First-principles data

[DFT (PBEsol)] VWO5 (I4mm), at 4.5 GPa: volume = 16.0 Å^3/atom
[DFT (PBE)] ordered In0.25Ga0.75Sb0.75As0.25 (P3m1, no. 156): formation energy = -0.14 eV atom⁻¹
[PET-OMat-S (machine-learned potential)] TiBiAl2O6 (R3, no. 146): Voigt–Reuss–Hill shear modulus = 78.47 GPa, polycrystalline Young's modulus (Hill) = 202.8 GPa, elastic constant C11 = 313.4 GPa, elastic constant C12 = 146.3 GPa, elastic constant C13 = 81.90 GPa, elastic constant C33 = 243.3 GPa
[SevenNet-0 (machine-learned potential)] Ag2AsO3F (C2/c, no. 15): volume = 15.2 Å^3/atom
[DFT (r2SCAN)] ordered In0.75Ga0.25Te (I422, no. 97), under 0.5 GPa: volume = 31.5 Å^3/atom
[PET-OMat-S (machine-learned potential)] LiNi2Sn (Fm-3m), on the lattice of MnNi2Sn: bulk modulus B = 97 GPa
[DFT (PBEsol)] MgCdZnO3 (P3m1, no. 156): formation energy = -1.73 eV atom⁻¹
[MACE-MPA-0+D3(BJ) (machine-learned potential)] HfSnGe2O8 (Cmm2): volume = 10.9 Å^3/atom